Within r²SCAN, Ti at the Σ11 (113)[1-10] symmetric tilt grain boundary of fcc Rh (Rh-site substitution at the site of greatest compression, GB area per solute 0.84 nm²) (remark: this method missed its lab check) is found to have a segregation energy ΔE_seg from a bulk Rh substitutional site (negative if bound) of 0.02 eV.